Computed values

When Si substituting for Ga complexed with Mg substituting for Ga in beta-Ga2O3 (charge 0, on the Ga site with 6 O at 1.94 to 2.07 Å and the Ga site with 4 O at 1.84 to 1.87 Å, atom: O with 1 Si at 1.63 Å, 1 Ga at 1.87 Å and 1 Mg at 2.09 Å, 1.6 Å from the defect) is calculated with HSE06 ΔSCF on r²SCAN geometries (remark: such values missed their lab check), the core-level O 1s binding-energy shift (relative to the same site in the perfect crystal) is 0.55 eV and the core-level O 1s binding-energy shift (relative to the mean over O's sites in the perfect crystal) is 0.68 eV.
We ran HSE06 on Sn substituting for Hf complexed with C substituting for O in monoclinic HfO2 in P21/c, no. 14 (charge -1, spin 1/2, on the O site with 4 Hf at a mean 2.20 Å, about C1 symmetry, nucleus: O with 4 Hf at 2.14 to 2.23 Å, 2.73 Å from the atom with the most spin) (remark: this charge is never the stable one) and found that its principal ¹⁷O hyperfine value (smallest in size) is -3.24 MHz, its principal ¹⁷O hyperfine value (middle in size) is -3.35 MHz, its principal ¹⁷O hyperfine value (largest in size) is -14.7 MHz and its core-polarization part of the isotropic ¹⁷O hyperfine coupling is 2.79 MHz.